Simulation summary

[rev-vdW-DF2//r2SCAN+rVV10] SiO₂(0001) (α-quartz, 9.7 geminal SiOH/nm²), etch step (*O)SiF3 + CHF3(g) → *OCHF2 + SiF4(g) (CHF3 breaking the last Si-O back bond; once the site has reacted with 1 HF), in-plane cell area of 1.44 nm² (remark: not checked against measurements): overall reaction energy (isolated reactants to isolated products) = -0.01 eV
[rev-vdW-DF2] reaction SiH4* + I* → SiH3* + HI* on Si-terminated ZrSi2(021) (axes c < a < b) (remark: not checked against measurements): ΔE of reaction with adsorbates at infinite separation = 0.61 eV
[RPBE//rev-vdW-DF2] dissociation of adsorbed CHOH into adsorbed HCO and H on Ir(111) (remark: not checked against measurements): ΔE of reaction with adsorbates at infinite separation = -0.14 eV
[optB88-vdW//rev-vdW-DF2] *CH₃Cl → *CH₃ + *Cl on RuAl(100) (Al-terminated) (remark: not checked against measurements): ΔE of reaction with adsorbates at infinite separation = -2.43 eV